DFT results

Li-Mg-Bi compound LiMgBi [P6_3mc] by PET-OMAD-S+D3(BJ) (machine-learned potential) => C44 12.83 GPa, Poisson's ratio νH in the Hill approximation 0.373, vL (polycrystal) 2.932 km/s, polycrystalline transverse sound velocity 1.321 km/s, Debye temperature (elastic) 154.9 K
Sc2SiSe [R-3m] by DFT-LDA => electronic DOS in a window of about ±0.2 eV centered on the Fermi energy 0.282 states/eV per atom, avg. Fermi velocity vF 4.811 10⁵ m/s